Simulation summary

PET-OMat-S (machine-learned potential) run on rhombohedral K4BeBi2 (space group R-3m) finished: shear modulus (Hill average) = 3.63 GPa, Young's modulus (Hill average) = 9.88 GPa, elastic constant C11 = 20.91 GPa, elastic constant C12 = 7.64 GPa, elastic constant C13 = 4.90 GPa, elastic constant C33 = 28.77 GPa
DFT-PBEsol run on trigonal BaSrSeSO8 (space group P3m1), (10-10) in-plane biaxial strain of +1% finished: energy relative to the unstrained cell = 0.357 meV/atom, mean in-plane stress, positive in tension = 0.707 GPa
DFT (LDA) run on Ag3AlGa2O6 (space group C2/m), +1% uniaxial strain along [001] finished: computed band gap = 0.9 eV
HSE06+D3(BJ) run on rhombohedral HfSn2S6 (space group R-3), P = 2 GPa finished: lowest optical phonon at the zone centre (negative if imaginary) = 39.85 cm⁻¹
DFT-PBEsol run on MgCdZn2O4 (space group Cmmm) (remark: without LO-TO splitting) finished: top optical phonon = 542 cm-1
r2SCAN+SOC run on tetragonal PdIrGeSi (space group P4mm) finished: computed band gap = 0.0 eV
DD-r2SCANH run on tetragonal lutetium oxyiodide (space group P4/nmm) finished: computed band gap = 5.0 eV
DFT-r2SCAN run on orthorhombic Re2FeAl (space group Pmmm) finished: net moment = 0.6 μB/atom
DFT-r2SCAN run on orthorhombic Cu2ZnPbS2Se2 (space group Fmm2) (remark: without LO-TO splitting) finished: top optical phonon = 292 cm-1
DFT-HSE06 run on Ti2Mo2Pt (space group I4/mmm) finished: density of states within about 0.2 eV of the Fermi level = 0.344 states/eV per atom
DFT (LDA) run on orthorhombic Ta2W2Ru (space group Fmmm) finished: computed band gap = 0.0 eV
DFT-PBEsol run on monoclinic Rb3NaAuICl2 (space group Pm) finished: volume = 36 Å³/atom
PET-OMAD-S (machine-learned potential) run on ZrAl2Ga (space group P4/mmm) finished: energy of formation = -0.5 eV/atom
DFT-HSE06 run on trigonal Sc2AlN3 (space group P-3m1), (0001) in-plane biaxial strain of +2.4% finished: computed smallest direct gap = 2.994 eV
SCAN run on cubic HfAu2Al (space group Fm-3m) finished: volume = 17 Å³/atom
rev-vdW-DF2 run on tetragonal LiH4WNS4 (space group I-4) finished: energy of formation = -0.6 eV/atom
DFT-HSE06 run on rhombohedral HgCrF6 (space group R-3) finished: computed band gap = 3.1 eV
DD-r2SCANH run on TiSn2C3 (space group P63mc) finished: computed band gap = 1.7 eV
PET-OMAD-S+D3(BJ) (machine-learned potential) run on Si3GeO8 (space group P-4) finished: energy of mixing from SiO2 and GeO2 in the I-42d structure = 8.758 meV/atom
vdW-DF2 run on 2H-indium arsenide, ε = +1.6% along [0001], all other strain components zero finished: lowest optical phonon at the zone centre (negative if imaginary) = 40.17 cm⁻¹
PET-MAD-S 1.6 (machine-learned potential) run on monoclinic Ag2PbGeS2Se2 (space group C2) finished: energy of formation = -0.4 eV/atom
DFT-r2SCAN run on monoclinic YTl2BiSeS3 (space group Pm) finished: mean electronic relative permittivity = 9.142, long-wavelength refractive index (mean over directions) = 3.023
DFT-r2SCAN run on tetragonal CdZn2S3 (space group I-4m2) finished: lattice constant a = 3.902 Å, lattice constant c = 16.84 Å, density = 4.396 g/cm³, mean distance to the nearest neighbour = 2.375 Å, shortest distance from Cd to its first shell of neighbours = 2.525 Å, longest distance from Cd to its first shell of neighbours = 2.525 Å
HSE12 run on trigonal Cu2ZrP2 (space group P-3m1) finished: computed band gap = 0.0 eV
DFT-r2SCAN run on monoclinic BaAg2TiF8 (space group P2/m), P = 8 GPa (remark: without LO-TO splitting) finished: top optical phonon = 618 cm-1
r2SCAN+D3(BJ)-ATM run on orthorhombic strontium hafnate (space group Cmcm) finished: lowest optical phonon at the zone centre (negative if imaginary) = 58.53 cm⁻¹, mean electronic relative permittivity = 4.045, long-wavelength refractive index (mean over directions) = 2.011
r2SCAN+D3(BJ) run on trigonal Te4As3PI4 (space group P3m1), +2.4% uniaxial strain parallel to [1-100] finished: lowest optical phonon at the zone centre (negative if imaginary) = 54.68 cm⁻¹
DFT-PBEsol run on trigonal MgHgZn2Te4 (space group P3m1) (remark: doubtful: two programs disagree under PBEsol) finished: mean lattice thermal conductivity at 300 K = 2.429 W/(m K), lattice thermal conductivity across the c axis at 300 K = 2.970 W/(m K), lattice thermal conductivity along the c axis at 300 K = 1.347 W/(m K), mean lattice thermal conductivity at 300 K with a single isotope of each element = 2.475 W/(m K)
DFT-r2SCAN run on hexagonal LaPtGa (space group P6_3/mmc) finished: density = 9.803 g/cm³, mean distance to the nearest neighbour = 2.796 Å, lattice constant a = 4.448 Å, lattice constant c = 7.982 Å, mean distance from the La site to its 12 nearest neighbours = 3.252 Å
DFT-PBEsol run on cubic NbRu2In (space group Fm-3m) (remark: doubtful) finished: electron-phonon coupling constant λ = 0.065, electrons' mean free path at 300 K = 34.10 nm
PET-OMat-S (machine-learned potential) run on rhombohedral InAl5N4P2 (space group R3) finished: bulk modulus = 108 GPa
rVV10 run on H2Br3 (space group Fdd2) (remark: without LO-TO splitting) finished: top optical phonon = 4286 cm-1